1. Al(C2H5)3 adsorbed on Al-terminated γ-TiAl(110) precovered with 17.5 F per nm², 1.37 nm² cell: r2SCAN+rVV10//rev-vdW-DF2 (remark: the same calculation in rev-vdW-DF2 missed its lab check on clean surfaces; the surface itself rearranges; the layer has a lower arrangement that the search missed; the search may have missed a lower arrangement of the layer; may include a further rebuilding of the surface; the slab's lower magnetic state isn't used) adsorption energy (negative if bound) -1.07 eV
2. TaCp(CO)4 adsorbed on N-terminated ε-TaN(10-11): RPBE//rev-vdW-DF2 (remark: the same calculation in rev-vdW-DF2 missed its lab check) adsorption energy (negative if bound) -1.18 eV, formation energy (against Ta(s), CH4(g), H2O(g) and H2(g)) 12.82 eV
3. Rh(CH2CHCH2)(CO)2 adsorbed on Si-terminated MnP-type RhSi(011) (axes b < a < c) precovered with 7.6 Cl per nm², simulation cell of 1.58 nm² in the surface plane: optB88-vdW//rev-vdW-DF2 (remark: the same calculation in rev-vdW-DF2 missed its lab check on clean surfaces; the layer rearranges into a higher form than its reference, and a lower one may exist) adsorption energy (negative if bound) -1.08 eV, change in adsorption energy from the clean surface (positive if weaker) 1.65 eV
4. Zr(NMe2)4 adsorbed on bare β-Si3N4(0001), non-dissociative adsorption, θ = 0.67 nm⁻²: RPBE-D3//r2SCAN+rVV10 (remark: not checked against measurements; partly dissociated, with a bond stretched by over 18%; the surface is metastable, as it has a lower form) adsorption energy (negative if bound) -7.56 eV